ThBe13 (space group Fm-3c) was studied in r²SCAN, where its formation energy equals -0.2 eV/atom.

Within r²SCAN, LuBe13 (space group Fm-3c) is found to have a formation energy of -0.2 eV/atom.

collapsed tetragonal CaFe2As2 (space group I4/mmm) was studied in PBEsol, where its formation energy equals -0.6 eV/atom.

LiWO2(PO4) (space group P1) was studied in r²SCAN, where its formation energy equals -2.3 eV/atom.

Within r²SCAN, LiGa2SbO6 (space group Pmn21) is found to have a formation energy of -1.9 eV/atom.

Within r²SCAN, Ca2Pd2Au (space group Immm) is found to have a formation energy of -0.8 eV/atom.

NdAgBi2 (space group P4/nmm) was studied in r2SCAN+rVV10, where its formation energy equals -0.6 eV/atom.

TiMoSn (space group Cmcm) was studied in r²SCAN, where its formation energy equals -0.1 eV/atom.

Zn6Bi (space group P-3) was studied in r²SCAN, where its formation energy equals 0.0 eV/atom.

Within r²SCAN, NdPaO4 (space group I41/amd) is found to have a formation energy of -3.9 eV/atom.

PbOsO3 (space group P-1) was studied in r²SCAN, where its formation energy equals -1.1 eV/atom.

Within r2SCAN+D4, GaICl4 (space group C2/c) is found to have a formation energy of -1.0 eV/atom.

MgPtI6 (space group R-3) was studied in optB86b-vdW, where its formation energy equals -0.4 eV/atom.

AcRhIn5 (space group P4/mmm) was studied in r²SCAN, where its formation energy equals -0.5 eV/atom.

Within r2SCAN+rVV10, RbScF4 (space group P4/mmm) is found to have a formation energy of -3.9 eV/atom.

Within r²SCAN, ScAlGe (space group Cmcm) is found to have a formation energy of -0.6 eV/atom.

HfTiH3 (space group R3m) was studied in PBEsol, where its formation energy equals -0.5 eV/atom.

Within r²SCAN, BeCN2 (space group Fmm2) is found to have a formation energy of -0.5 eV/atom.

Na2ZnBr4 (space group Pmn21) was studied in PBEsol, where its formation energy equals -1.2 eV/atom.

CaCuF4 (space group I4/mcm) was studied in r2SCAN+rVV10, where its formation energy equals -3.1 eV/atom.

Within r²SCAN, LiZnGe (space group P-6m2) is found to have a formation energy of -0.3 eV/atom.

In2NbS2 (space group R3m) was studied in LDA, where its formation energy equals -0.8 eV/atom.

Within r²SCAN, Li4Cu3AlP4 (space group P-43m) is found to have a formation energy of -0.5 eV/atom.

Within r²SCAN, Li2TeO4 (space group C2/m) is found to have a formation energy of -1.6 eV/atom.

Within r²SCAN, LuCuTeSe (space group P21/m) is found to have a formation energy of -1.2 eV/atom.

BaAc2Te3S3 (space group Pmmn) was studied in r2SCAN+rVV10, where its formation energy equals -1.9 eV/atom.

Ni3Cu10Zn9Ga4 (space group R-3m) was studied in r²SCAN, where its formation energy equals -0.2 eV/atom.

Within r²SCAN, Gd2S3-type Sc2O3 (space group Pnma) is found to have a formation energy of -3.7 eV/atom. When Sc2O3 (cubic, Ia-3) is measured, the formation enthalpy is -1908.3 kJ/mol (298 K).

NaCoO2 (space group R3m) was studied in r2SCAN+U, where its formation energy equals -1.5 eV/atom.

Within r2SCAN+rVV10, NaPb6Sn (space group P4/mmm) is found to have a formation energy of -0.1 eV/atom.

Within r2SCAN+rVV10, KH3ClF3 (space group R3) is found to have a formation energy of -1.8 eV/atom.

Na2Li2Au (space group P4/nmm) was studied in r²SCAN, where its formation energy equals -0.2 eV/atom.